Simulation summary

When a near-interface H interstitial at Al2O3 on Al0.25Ga0.75N(0001) (depth 0.9 Å in Al0.25Ga0.75N from interface 2 (N-polar (000-1) Al0.25Ga0.75N/Al2O3), q = +1: bonded to 1 N, q = -1: bonded to 2 Al) is calculated with r2SCAN (remark: one site in one model; one charge is only metastable; the H stays a proton, with its electrons on the stack's own atoms; the same calculation in HSE06 missed its lab check), the (+1/0) charge transition level above the VBM of Al0.25Ga0.75N is 4.02 eV.
When an N dangling bond (backed by two Si) near the interface of Si3N4 on the polar faces of Al0.25Ga0.75N (4.6 Å into the amorphous Si3N4 from interface 2, the N face, (000-1), of Al0.25Ga0.75N against Si3N4) is calculated with HSE06 (remark: one site in one model; the defect moves or rebonds away from this site; this method missed its lab check), the (+1/0) charge transition level above the VBM of Al0.25Ga0.75N is 1.10 eV.